Simulation summary

compound, symmetry, case, theory, remark, result
Ru₇Ni, "Fm3̄m, no. 225", -, PBEsol, -, polycrystalline shear modulus in the Voigt-Reuss-Hill approximation 192.5 GPa; VRH-averaged elastic modulus E 483.2 GPa; elastic tensor component C11 521.2 GPa; elastic tensor component C12 232.5 GPa; elastic tensor component C44 233.4 GPa; Poisson's ratio (Voigt–Reuss–Hill average) 0.255
La₃TeO₃, "R3̄, no. 148", -, HSE06, -, computed smallest direct gap 0.702 eV
Mg₂HgZnTe₄, "P3m1, no. 156", -, LDA (VWN), -, computed smallest direct gap 0.381 eV
SrNiP₆, "C2/m, no. 12", in the SrPdP₆ lattice, PBEsol+DMFT, -, computed VBM–CBM gap 0.00 eV
Cu₂MoCl₆, "R3̄, no. 148", -, rev-vdW-DF2, -, formation energy per atom -0.82 eV/atom
BiIn₂GaTe₆, "Cm, no. 8", -, r2SCAN+D3(BJ), -, computed smallest direct gap 0.835 eV
ordered InAs₀.₄Sb₀.₆, "R3m, no. 160", -, vdW-DF-cx, -, density of electronic states g(E) within roughly 0.2 eV on either side of the Fermi level 0.049 states/eV per atom
Mn₂Co₃GaS₈, "R3̄m, no. 166", -, PBEsol, not the ground state, S-wave velocity of the polycrystalline material 2.939 km/s; elastic-constant Debye temperature T_D 389.0 K
V₃Mn₂ReCo₃Pt₃, "P1̄, no. 2", -, PBEsol, doubtful, distance from Co to its farthest first-shell neighbor 2.630 Å
Al₃B₃As₄Sb₂, "P3m1, no. 156", -, MACE-MPA-0 (machine-learned potential), -, bulk modulus K 73 GPa
ReSTe, "F4̄3m, no. 216", "+3% biaxial strain in (111), no Poisson relaxation", PBEsol, -, energy difference ΔE with respect to the unstrained lattice 20.56 meV atom⁻¹; avg. in-plane stress (+ = tension) 4.872 GPa
LaCu2Ga2, P4/nmm, -, HSE06, -, density of electronic states g(E) within roughly 0.2 eV on either side of the Fermi level 0.514 states/eV per atom
ScAl₂N₃, "Amm2, no. 38", -, PBEsol, -, cell volume per atom 11.0 Å³/atom
TlCrO₂Cl₂, "Pmm2, no. 25", antiferromagnetic order between adjacent (010) planes, r2SCAN+rVV10, -, net magnetization 0.00 Bohr magnetons per atom
RbNbBr₃, "P6₃/mmc, no. 194", -, PBEsol, -, cell volume per atom 29.0 Å³/atom
VMo₃, "Fm3̄m, no. 225", under 7.5 GPa, r2SCAN, -, cell volume per atom 14.6 Å³/atom
MnAuIn, I4mm, -, PET-OMat-S (machine-learned potential), -, polycrystalline shear modulus in the Voigt-Reuss-Hill approximation 19.49 GPa; VRH-averaged elastic modulus E 53.70 GPa; elastic tensor component C11 94.03 GPa; elastic tensor component C12 60.38 GPa; elastic tensor component C13 65.31 GPa; elastic tensor component C33 88.16 GPa
TaNb₃Co₄P₄, "Pm, no. 6", under 3 GPa, PBEsol, -, density of electronic states g(E) within roughly 0.4 eV on either side of the Fermi level 0.692 states/eV per atom
MnC₁₈N₅H₁₆O₄, "P1̄, no. 2", +1.5% [001] uniaxial strain, r2SCAN+rVV10, doubtful, hole effective mass (harmonic mean over directions) 1.409 m0
CoCu₅, "P2/m, no. 10", in the AlCu₅ lattice, optB86b-vdW, -, net magnetization 0.21 Bohr magnetons per atom
LaBiCu2O4, P-3m1, -, GAM, -, wavenumber of the lowest-lying optical phonon at the Brillouin zone centre (negative if imaginary) -30.87 cm^-1
Hf₂SnO, "Cc, no. 9", -, HSE06, -, wavenumber of the lowest-lying optical phonon at the Brillouin zone centre (negative if imaginary) 70.17 cm^-1
Sr₄Te₃, "R3̄m, no. 166", -, r2SCAN, -, unit-cell parameter a 4.674 Å; unit cell dimension c 46.04 Å; mass density 4.194 g/cm³; mean nearest-neighbour (NN) spacing 3.333 Å; shortest Sr–neighbor distance in the first coordination shell 3.328 Å; distance from Sr to its farthest first-shell neighbor 3.345 Å
NbMnGaC, P-6m2, -, MACE-MPA-0 (machine-learned potential), -, formation energy per atom -0.35 eV/atom
RuCoIr₆, "P4/mmm, no. 123", under 5 GPa, r2SCAN, -, unit-cell parameter a 3.785 Å; unit cell dimension c 7.571 Å; mass density 20.11 g/cm³; mean nearest-neighbour (NN) spacing 2.668 Å; shortest Co–neighbor distance in the first coordination shell 2.665 Å; distance from Co to its farthest first-shell neighbor 2.676 Å
PbAg₂S₂, "I4₁/amd, no. 141", -, PBEsol, -, computed VBM–CBM gap 0.89 eV
SrSn₃Ti₄O₁₂, "Amm2, no. 38", under 12 GPa, PBEsol, -, cell volume per atom 11.4 Å³/atom
MnFe, "P6̄m2, no. 187", "P6̄m2-ordered, unlike-pair fraction 56%", MEAM (force field), -, ΔE vs. P3̄m1 order 74.61 meV atom⁻¹
HfTe2, P63mc, -, rev-vdW-DF2, -, formation energy per atom -0.81 eV/atom
Nb₃Cr, "P6₃/mmc, no. 194", -, r2SCAN-L, -, cell volume per atom 17.0 Å³/atom
Zr₂Ir₂GaAl, "P6̄m2, no. 187", -, HSE03, -, density of electronic states g(E) within roughly 0.2 eV on either side of the Fermi level 0.470 states/eV per atom
Co₆SiSb, "P4/mmm, no. 123", -2.25% axial strain along [001] at fixed cross-section, PBEsol, -, energy difference ΔE with respect to the unstrained lattice 6.105 meV atom⁻¹; uniaxial normal stress (compression negative) -7.613 GPa